Calculated properties

Task: estimate the CCSD(T)//ωB97X-D3(BJ) result for the gas-phase ion-pair formation e⁻ + SnCl2(OEt) → SnCl(OEt)⁺ + Cl⁻ + e⁻ (remark: not checked against measurements).
Answer: minimum energy thermochemically required for the reaction at 0 K 7.58 eV

Q: What does r2SCAN-D4//ωB97X-D3(BJ) give for the gas-phase dissociative electron attachment e⁻ + Sc(NH2)(NEtMe)2 → Sc(NH2)(NEtMe) + NEtMe⁻ (remark: not checked against measurements)?
A: The minimum energy thermochemically required for the reaction at 0 K is 3.01 eV.

Q: What does r2SCAN-D4//ωB97X-D3(BJ) give for the gas-phase dissociative electron attachment e⁻ + Ti(SiH3)(NMe2)3 → Ti(NMe2)3⁻ + SiH3 (remark: not checked against measurements; a ground state's spin is unsure)?
A: The minimum energy thermochemically required for the reaction at 0 K is 2.45 eV.

Q: What does r2SCAN-D4//ωB97X-D3(BJ) give for the gas-phase dissociative electron attachment e⁻ + Fe(CO)3(PF3) → Fe(CO)3 + PF3⁻ (remark: not checked against measurements; a ground state's spin is unsure)?
A: The minimum energy thermochemically required for the reaction at 0 K is 1.71 eV.

Task: estimate the ωB97M-V//ωB97X-D3(BJ) result for the gas-phase dissociative electron attachment e⁻ + PtCl2(cod) → PtCl2⁻ + cod (cod: 1,5-cyclooctadiene) (remark: not checked against measurements; far from the other functionals).
Answer: minimum energy thermochemically required for the reaction at 0 K -0.29 eV

Q: What does B2GP-PLYP-D3(BJ)//ωB97X-D3(BJ) give for the gas-phase dissociative ionization e⁻ + Mg(OH)(hfac) → Mg(OH) + hfac⁺ (rearranged) + 2 e⁻ (hfac: hexafluoroacetylacetonato) (remark: not checked against measurements)?
A: The minimum energy thermochemically required for the reaction at 0 K is 15.49 eV.

Task: estimate the CCSD(T)//ωB97X-D3(BJ) result for the gas-phase dissociative ionization e⁻ + RhCp(C2H4) → RhCp + C2H4⁺ + 2 e⁻ (remark: not checked against measurements; some of this molecule's thresholds have a large triples correction).
Answer: minimum energy thermochemically required for the reaction at 0 K 12.48 eV

Q: What does r2SCAN-D4//ωB97X-D3(BJ) give for the gas-phase ion-pair formation e⁻ + CoCp(CO)(OH2) → CoCp(CO)⁻ + H2O⁺ + e⁻ (remark: not checked against measurements; a ground state's spin is unsure)?
A: The minimum energy thermochemically required for the reaction at 0 K is 11.59 eV.